Calculated properties

- niobium tungsten sulfide NbW₂S₆ (Cm, monoclinic): PBE+D3(BJ) average DOS within approximately ±0.2 eV of the Fermi level 0.330 states/eV per atom